First-principles data

## monoclinic TlCoIrCl$_6$ (C2, #5)
r2SCAN+U+rVV10 results
⟨V$_{Bader}$⟩(Tl): 33.2 Å3
⟨V$_{Bader}$⟩(Co): 10.6 Å3
⟨V$_{Bader}$⟩(Ir): 14.8 Å3
⟨V$_{Bader}$⟩(Cl): 27.7 Å3